r2SCAN gives the La-Hf-Pd compound LaHfPd$_6$ (space group P4/mmm) a La 5d orbital occupancy per atom of 2.2, an occupied La 5d band centre relative to E$_F$ of -3.14 eV, a La 4f orbital occupancy per atom of 0.3, an occupied La 4f band centre relative to E$_F$ of -2.76 eV, a Hf 5d orbital occupancy per atom of 2.7 and an occupied Hf 5d band centre relative to E$_F$ of -3.44 eV.

r²SCAN+U predicts that BaLaCoO4 (space group Cm) has a Co 3d orbital occupancy per atom of 7.0, an occupied Co 3d band centre relative to E$_F$ of -3.71 eV, an O 2p orbital occupancy per atom of 5.0 and an occupied O 2p band centre relative to E$_F$ of -2.66 eV.